Simulation summary

1. RbLi2InCl6 (R-3): DFT (PBEsol) static permittivity 7
2. ordered ZnS$_{0.6}$Se$_{0.2}$Te$_{0.2}$ (R3m, rhombohedral): r²SCAN+D3(BJ)-ATM mean electron mass 0.17 m_e
3. IrRh$_{2}$Pt (I$\bar{4}$m2, tetragonal): DFT (PBEsol) elastic constant C13 232.6 GPa, elastic constant C33 491.3 GPa, elastic constant C44 205.4 GPa, Drude plasma energy (mean over directions) 7.964 eV, Drude plasma energy (in the basal plane) 8.234 eV, Drude plasma energy (along c) 7.395 eV
4. BaSrWAlO6 (F-43m): hybrid DFT (HSE06) volume 12 Å³/atom
5. AlBN$_{2}$ (Pmc2$_{1}$, orthorhombic): hybrid DFT (HSE06) calculated band gap 5.6 eV
6. CsAcTeSe (R3m, rhombohedral), ε_[11$\bar{2}$0] = -1%, uniaxial: DFT (PBEsol) (remark: without LO-TO splitting) top optical phonon 131 cm-1
7. Zr2NbIr (Ama2): DFT (PBEsol) (remark: without LO-TO splitting) top optical phonon 272 cm-1
8. Rb2CaCl4 (I4/mmm): DFT (r2SCAN) density 2.498 g/cm³, mean distance to the nearest neighbour 2.834 Å, lattice constant a 5.326 Å, lattice constant c 16.53 Å, mean distance from the Ca site to its 6 nearest neighbours 2.678 Å
9. NbCo$_{2}$Ti (Fm$\bar{3}$m, cubic): LAK energy of formation -0.2 eV/atom
10. Cd$_{3}$In$_{2}$GaSb$_{3}$S$_{3}$ (Cm, monoclinic): hybrid DFT (HSE06) mean electron mass 0.09 m_e
11. CaCu$_{2}$S$_{2}$ (P$\bar{3}$m1, trigonal): hybrid DFT (HSE06) energy of formation -1.1 eV/atom
12. Ba2Te2SeS3 (Fmm2): DFT (r2SCAN) density of states within about 0.4 eV of the Fermi level 0.157 states/eV per atom, highest zone-centre vibration of the computed cell 231.7 cm⁻¹